First-principles data

InGaZnO4 (amorphous, low density, 5.53 g/cm³), O atom (bonded to 1 In, 2 Ga and 1 Zn; 3.69 Å from the defect) at an O vacancy holding one H (charge +1; as H on metal; the missing O was bonded to 1 In and 2 Ga; nearest metals Ga at 1.7 Å, In at 2.2 Å, Ga at 2.5 Å, Zn at 3.0 Å and Ga at 3.5 Å)
functional: r²SCAN
remark: not checked against measurements; a learned potential made the glass; without the cell's charged background, about 0.2 eV higher per unit of positive charge; with the core hole its sign may differ
initial-state O 1s binding-energy shift (relative to its element's mean in the defect-free film): 0.39 eV
initial-state O 1s binding-energy shift (relative to the same atom without the defect): 0.00 eV